First-principles data

compound & case & functional & remark & quadrupole coupling C_Q of ¹⁷O [MHz] \\
\hline
amorphous 2:3:1 indium-gallium-zinc oxide & O atom (bonded to 1 In, 1 Ga and 1 Zn at 1.86 to 2.10 Å), defect-free, quenched sample 8 & LAK on r2SCAN geometries & such values missed their lab check; a learned potential made the glass & 4.38 \\